Computed values

VHfTa2Si2 in Amm2, at 6 GPa by GGA-PBEsol → density of states within about 0.2 eV of the Fermi level 0.676 states/eV per atom